{"formula": "Sr6CN2S", "sg": "P4/mmm, No. 123", "xc": "r2SCAN", "mean electron effective mass [m_e]": 0.11}
{"formula": "silver monofluoride", "sg": "I4/mmm, No. 139", "case": "cell parameters taken from HgF", "xc": "r2SCAN+D3(BJ)", "mean distance to the nearest neighbour [Å]": 2.427, "mean distance from the Ag site to its first shell of neighbours [Å]": 2.427}